DFT results

P42/nmc tetragonal Hf0.5Zr0.5O2, Ba on 3.12% of cation sites, compensating O vacancies on 1.56% of O sites (clamped to the polar phase's (001) plane at -2% biaxial strain, in its own lowest orientation, one quasi-random Zr16Hf15BaO63 cell) was studied in r2SCAN (remark: not checked against measurements; the tetragonal cell is distorted, and is tetragonal only on average), where its smallest pseudocubic lattice constant equals 4.953 Å, its intermediate pseudocubic lattice parameter equals 5.183 Å and its pseudocubic long-axis length equals 5.232 Å.